Calculated properties

Within r2SCAN with HSE06 band edges, As vacancy in Cd2SiAs4 in Pnma (site 4c at 0.1 0.25 0.96) (remark: further charges may be stable) is found to have a number of singly occupied orbitals in the +1 charge state of 0.00, a number of singly occupied orbitals in the 0 charge state of 1, a number of singly occupied orbitals in the -1 charge state of 0.00, a number of singly occupied orbitals in the -2 charge state of 1 and a number of singly occupied orbitals in the -3 charge state of 0.00.
Within r2SCAN+rVV10, the (111̄) surface plane of Bi₄Sb₂S₉ in C2/c (terminated by half a layer of Bi₂S₂ over S) is found to have a change in distance of the outermost Bi atoms from the slab midplane on relaxation of -0.20 Å and a change in distance of the outermost S atoms from the slab midplane on relaxation of 0.01 Å.
Within r2SCAN meta-GGA, the (100) surface plane of Zr₂Si in I4/mcm (terminated by Zr over Si) is found to have a tensile surface stress τ averaged over in-plane directions of 0.7 N/m.
An arsenic vacancy defect (VAs) in CdAl₄As₄Se in R3m (3a site (0, 0, 0.05), most favorable growth conditions for the defect) was studied in r2SCAN with HSE06 band edges (remark: further charges may be stable), where its formation energy with the Fermi level at midgap equals 2.74 eV.